{"formula": "tetragonal LaVO4", "sg": "I41/amd", "case": "neutral O vacancy", "xc": "r²SCAN", "change of the net moment by a vacancy [μB]": 0.00}
{"formula": "PbSc2ZrS6", "sg": "C2/m", "case": "neutral S vacancy", "xc": "r²SCAN+rVV10", "change of the net moment by a vacancy [μB]": 0.00}